{"formula": "N diffusion along the Σ19 (116)[1-10] symmetric tilt grain boundary in bcc Mo", "xc": "DFT-r2SCAN", "remark": "this method missed its lab check", "E(substitutional N) − E(most stable N state there) [eV]": 0.89, "energy penalty for interstitial occupancy by N relative to its most stable state there [eV]": 0.00}